Simulation summary

Task: estimate the harmonic transition-state theory on RPBE//rev-vdW-DF2 result for the reaction Ir(EtCp)(chd)* → Ir(chd)* + (EtCp)* on Ir(211) precovered with 1.6 (EtCp) per nm² (1.82 nm² cell, chd: 1,3-cyclohexadiene) (remark: an adsorbate's ring lies on the surface, and has nearly left its metal; the barrier may be far too high, as the path may not begin at the reactant's lowest pose; may be too fast, as any rise to the separated fragments isn't counted; the reactant is unbound in this method, so this means little).
Answer: log10 of the forward rate constant in s⁻¹ (200 °C) 4.5, log10 of the forward rate constant in s⁻¹ (300 °C) 6.1 and log10 of the forward rate constant in s⁻¹ (400 °C) 7.2

Task: estimate the HSE06-D3(BJ)//r2SCAN+rVV10 result for the ligand transfer F* + BBr3 → Br* + BFBr2, which hands Br to a top Zn atom (originally bonded to 5 F) on ZnF2(110) (1.65 nm² cell) (remark: r2SCAN+rVV10 missed its lab check on barriers; a higher saddle may lie on the way; a lower path may exist).
Answer: activation barrier (from the adsorbed state) 0.41 eV, transition-state energy (relative to the separated reactants) -1.14 eV and reverse barrier (from the adsorbed products) 0.11 eV

Q: What does r²SCAN give for La substitution for Hf at the (011) twin boundary in m-HfO2 (substituting on the most open Hf site, charge -1, one solute atom per 1.13 nm²) (remark: not checked against measurements; no finite-size charge correction; the two grains differ in potential)?
A: The segregation energy from a substitutional site in bulk HfO2 (negative if bound) is -1.45 eV.

Task: estimate the r²SCAN result for N on O's site near the interface of amorphous SiO2 on amorphous InGaZnO4 (6.5 Å into the amorphous InGaZnO4 from interface 1) (remark: one site in one model; one charge is only metastable; the glass itself may hold the carrier; includes a wider rearrangement of the stack; an unsure charge correction; the same calculation in HSE06 missed its lab check).
Answer: transition level above valence band of amorphous InGaZnO4 (+4/+3) 1.85 eV